ZnV3O(PO4)3 [#4] was studied in r2SCAN+U, where its average Bader volume of Zn equals 11.5 Å³, its average Bader volume of V equals 8.4 Å³, its average Bader volume of P equals 2.8 Å³ and its average Bader volume of O equals 14.9 Å³.
Ni8Rh2Sn [#12] was studied in r²SCAN, where its local magnetic moment on Rh equals 0.72 μB.
Within r²SCAN, europium hydride chloride (EuHCl) [#129] is found to have a compression modulus of 46 GPa.
Within r2SCAN+rVV10, Cs2KSn2Br7 [#139] is found to have a calculated E_g^dir (with SOC) of 0.87 eV.
MgHfZrIn [#129] was studied in r²SCAN, where its CIELAB lightness equals 82, its CIELAB a* (+ red, − green) equals -1, its yellowness (b*) equals 2 and its colour coordinate C* (CIELAB) equals 3.
zircon erbium orthovanadate was studied in r2SCAN shifted to the HSE06 gap, where its refractive index extrapolated to infinite wavelength equals 2.04, its ion-clamped dielectric constant equals 4.16, its real part of the complex refractive index at 589 nm equals 2.09, its Δn(λ → ∞) equals 0.171, its 589 nm birefringence equals 0.186 and its reciprocal dispersive power equals 28.
Dy5Mo2O12 [#5] was studied in r2SCAN+U shifted to the HSE06 gap (remark: 4f levels left out), where its calculated absorption onset relative to the band gap equals 0.26 eV, its photon energy hν at the 10 per micron onset of direct absorption equals 3.58 eV, its 589 nm absorption coefficient due to k-conserving transitions equals 0.39 per μm and its ideal solar cell efficiency η (thickness L = 0.5 μm, direct absorption) equals 10.5 %.
Within r²SCAN, Sc5Ni2Pt [I4/mcm] is found to have a density of states at the Fermi level with spin-orbit coupling of 1.13 per eV per atom and a cohesive energy with SOC of 4.91 eV per atom.
Within r²SCAN, Fe3Pd6Cu2 [#12] is found to have a shortest Pd–Cu distance of 2.56 Å and a shortest Fe–Pd distance of 2.59 Å.
Within r²SCAN, Zn16Al13 [#217] is found to have a Fermi-level DOS projected onto Zn 3d orbitals (per eV per Zn atom) of 0.009 and a Fermi-level DOS projected onto Al 3p orbitals (per eV per Al atom) of 0.25.
RbLi2Sb [Pmmn] was studied in r2SCAN+rVV10 shifted to the HSE06 gap, where its refractive index extrapolated to infinite wavelength equals 2.47, its ion-clamped dielectric constant equals 6.09, its real part of the complex refractive index at 589 nm equals 2.95, its Δn(λ → ∞) equals 0.029, its 589 nm birefringence equals 0.219 and its photon energy hν at the 1 per micron onset of direct absorption equals 1.95 eV.
Within r²SCAN, TaNb2C2 [#71] is found to have an electric field gradient (EFG) V_zz at tantalum nuclei of 33.8 ×10²¹ V/m², an EFG asymmetry (Ta) of 0.04, a Ta NQCC (absolute value) of 2592 MHz, a max. NQR freq. (Ta) of 555 MHz, an electric field gradient (EFG) V_zz at niobium nuclei of -4.09 ×10²¹ V/m² and an EFG asymmetry (Nb) of 0.37.
CuMg14AlO16 [#47] was studied in r²SCAN, where its DOS effective mass m_d* of the conduction band equals 0.38 m₀, its CB effective density of states at room temperature equals 5.9e+18 cm^-3, its CB1–CB2 separation equals 2.29 eV, its m_h* equals 4.2 m₀, its valence-band density-of-states effective mass equals 7.7 m₀ and its valence-band effective DOS at room temperature equals 5.4e+20 cm^-3.
Within r²SCAN, Ni2ZnGa [#123] is found to have a Drude plasma energy ħΩ_p of 6.65 eV, a v_F,rms of 6.17 ×10⁵ m/s, a ρλ of 7.23 ×10⁻¹⁶ Ω m², a minimum unscreened plasma frequency of 6.42 eV, a max. plasma freq. of 7.08 eV and a product of resistivity and electron mean free path along the most favourable axis of 7.11 ×10⁻¹⁶ Ω m².
Within r2SCAN+U+rVV10 shifted to the HSE06 gap, MnTcBr6 [#162] is found to have a refractive index at 589 nm (E ⊥ c) of 2.44 and a refractive index along the c axis at 589 nm of 2.70.
Ba2CuO2I [P21/m] was studied in r2SCAN+rVV10, where its hole effective mass along the b axis equals 6.9 m₀ and its valence-band hole effective mass at an angle of 7° to the reciprocal axis c* equals 35 m₀.
Within r²SCAN, Nb3Ir2In3 [#189] is found to have a g(E_F) of 0.53 per eV per atom.
Within r²SCAN, Sc4FeCo [P4/mmm] is found to have a compression modulus of 69 GPa.
Within r2SCAN+U shifted to the HSE06 gap, cesium hexabromouranate(V) (CsUBr6) [#166] is found to have a refractive index extrapolated to infinite wavelength of 1.84, an ion-clamped dielectric constant of 3.37, a real part of the complex refractive index at 589 nm of 1.93, a Δn(λ → ∞) of 0.003, a 589 nm birefringence of 0.006 and a reciprocal dispersive power of 8.6.
Within r²SCAN, SrAg2TiF8 [#10] is found to have a DOS effective mass m_d* of the conduction band of 5.6 m₀, a CB effective density of states at room temperature of 3.3e+20 cm^-3, a CB1–CB2 separation of 0.16 eV, a m_h* of 9.4 m₀, a valence-band density-of-states effective mass of 13 m₀ and a valence-band effective DOS at room temperature of 1.1e+21 cm^-3.
Within r²SCAN, LaMnCoC2 [#119] is found to have an interband ε_2 averaged over 800–2500 nm of 35.
IrSbTe [#14] was studied in HSE06, where its calculated min. direct gap equals 1.05 eV, its calculated band gap with SOC equals 0.37 eV and its calculated E_g^dir (with SOC) equals 0.86 eV.
Within r²SCAN, CaAu2AlSi [#119] is found to have a hyperbolic bandwidth of 0.00 eV and an interband ε_2 averaged over 800–2500 nm of 22.
UCo5 [#166] was studied in r²SCAN, where its avg. Bader charge (U) equals 1.24 e and its avg. Bader charge (Co) equals -0.25 e.
Within r²SCAN, SrPtAuIn2 [#129] is found to have a 5p orbital population per In atom (occupied states) of 2.3 and an In 5p-band center vs. E_F (occupied states) of -2.92 eV.
Pd8BAs2 [C2/m] was studied in r²SCAN, where its interband imaginary permittivity ε″ at 0.5 eV equals 41, its interband imaginary permittivity ε″ at 0.75 eV equals 32, its interband imaginary permittivity ε″ at 1 eV equals 34, its interband imaginary permittivity ε″ at 1.25 eV equals 32, its interband imaginary permittivity ε″ at 1.5 eV equals 26 and its interband imaginary permittivity ε″ at 2 eV equals 17.
Within r²SCAN, Cs2LiCu3F12 [#166] is found to have a m_h* (ab plane) of 17 m₀ and a hole effective mass along the c axis of 16 m₀.
B2 LuIr was studied in r²SCAN, where its average Bader volume of Lu equals 12.9 Å³ and its average Bader volume of Ir equals 24.2 Å³.
CoNi2 [#12] was studied in r²SCAN, where its V/N equals 11 Å³/atom.
Cs3Pu2ZrTe6 [C2/m] was studied in r2SCAN+rVV10, where its electron band mass equals 3.40 m₀.
Within r²SCAN, Ti3VGa2 [Cmmm] is found to have a shortest Ti–Ga distance of 2.66 Å and a shortest Ti–V distance of 2.72 Å.
Within HSE06, C12H10Cl3NO3S [#11] is found to have a calculated min. direct gap of 4.81 eV and a calculated band gap with SOC of 4.81 eV.